First-principles data

The (10-10) surface of wurtzite ZnSe [P63mc] (6.9 Å film) was studied in DFT (LDA) (remark: doubtful: it includes the strain energy of another functional's geometry), where its γ_surf equals 0.46 J m⁻². As measured, ZnSe (F-43m) has a surface energy of 0.6 J/m² ((110) face, fracture energy, fracture experiments).
The point defect Co(Pt) (next to 5 Al, 3 Cu and 3 Pt) in Pt2CuAl2 [P3m1, trigonal] (1 out of 12) was studied in DFT-PBEsol, where its lattice parameter a equals 4.144 Å, its lattice constant c equals 5.139 Å, its ⟨d_NN⟩ (dopant site, 11-fold coordination) equals 2.546 Å and its atomic volume change ΔΩ/Ω_0 equals -1.453 %.
Within DFT-r2SCAN, an ultrathin sheet of ZnCo3Br8 is found to have a formation enthalpy of -0.85 eV per atom.
BaSr4 [R-3m] was studied in DFT-PBEsol, where its DOS near E_F (about ±0.4 eV) equals 1.422 states/eV per atom.